Calculated properties

Zr3PdN (Cmcm) by DFT-r2SCAN => nearest neighbours (Zr–N) 2.27 Å, nearest neighbours (Zr–Pd) 2.79 Å